Simulation summary

crystal  space group  system  functional  remark  result
(100)-oriented ordered In0.25Ga0.75 surface  I4/mmm  d_slab = 6.1 Å  HSE  doubtful  D(E) averaged from about 0.2 eV below to about 0.2 eV above E_F 0.328 states/eV per atom
(110)-oriented Hf2CN surface  P4/nmm  d_slab = 11.4 Å  HSE  -  D(E) averaged from about 0.2 eV below to about 0.2 eV above E_F 0.151 states/eV per atom
TaAu  -  (101) thin film, parent-cubic {221} orientation, thickness of about 8 Å, with replacement of the outermost gold by mercury  r²SCAN  -  D(E) averaged from about 0.2 eV below to about 0.2 eV above E_F 0.672 states/eV per atom
(11-20)-oriented Ba2Pd6GeAs surface  R-3m  d_slab = 6.7 Å  HSE  -  D(E) averaged from about 0.2 eV below to about 0.2 eV above E_F 0.304 states/eV per atom
FeN4  P-1  -  PBEsol+SOC  -  D(E) averaged from about 0.2 eV below to about 0.2 eV above E_F 0.327 states/eV per atom; largest local magnetic moment (spin contribution) 0.129 Bohr magnetons; largest orbital moment magnitude on any atom 0.003 Bohr magnetons
Ba2SrZn2Ga2  R-3m  (11-20) surface, 6.7 Å film  optB88-vdW  -  D(E) averaged from about 0.2 eV below to about 0.2 eV above E_F 0.762 states/eV per atom
(110)-oriented V3WCr surface  C2/m  d_slab = 8.7 Å  GGA-PBEsol  -  D(E) averaged from about 0.2 eV below to about 0.2 eV above E_F 1.097 states/eV per atom
(101)-oriented TaRh surface  P4/mmm  d_slab = 18.2 Å  MVS  -  D(E) averaged from about 0.2 eV below to about 0.2 eV above E_F 0.725 states/eV per atom